DFT results

crystal	case	functional	remark	lowest segregation energy relative to an interstitial site in bulk MoSi2 (negative = favored) [eV]
interstitial N at the coincidence interface of tetragonal MoSi2(110) with O-terminated α-quartz SiO2(0001)	1.59 nm² of interface per solute atom, surface cell ratio 9:7, relative rotation 19°, residual SiO2 strain 4.4% / 4%	GGA-PBEsol	not checked against measurements; an idealized interface, with no sites tried inside the SiO2; the partner has distorted	-3.73
interstitial F at the coincidence interface of tetragonal MoSi2(110) with TiN(001)	1.06 nm² of interface per solute atom, surface cell ratio 6:12, relative rotation 1.7°, residual TiN strain 2.7% / -3.8%	GGA-PBEsol	not checked against measurements; an idealized interface, with no sites tried inside the TiN	-3.92
interstitial F at the (103)[010] symmetric tilt grain boundary in C11b MoSi2	one solute atom per 0.99 nm²	r²SCAN	not checked against measurements	-1.45